Crystal  Case  Functional  Remark  Nearest-neighbor distance from the molecule's N to surface Ti [Å]  Maximum Si-N bond elongation upon adsorption [%]  net QTAIM (Bader) charge of the adsorbed species [e]
a-TiO2 slab with 4.1 surface OH per nm²  (dimethylamino)trimethylsilane adsorbed, A = 1.46 nm² per cell  r2SCAN+rVV10  one patch of a glass that a learned potential made  2.36  5  0.12